AgSeCl4 (C2/c) | r²SCAN+rVV10 | heat of formation -0.47 eV/atom
La5PtIn2 (Pbam) | DFT (r2SCAN) | ρλ figure of merit along the worst transport axis 35.7 ×10⁻¹⁶ Ω m²
CsAuS (Cmcm) | r²SCAN+rVV10 | dE_g/dP -22.1 meV/GPa | calculated volumetric deformation potential of the energy gap 0.42 eV | calculated rate of change of the minimum vertical gap with the natural logarithm of volume 0.36 eV | inverse volume compressibility 19.1 GPa
K2CdCrCl6 (P21/c) | r²SCAN+U+rVV10 | average Bader volume of K 20.5 Å³ | average Bader volume of Cd 16.0 Å³ | average Bader volume of Cr 11.5 Å³ | average Bader volume of Cl 30.3 Å³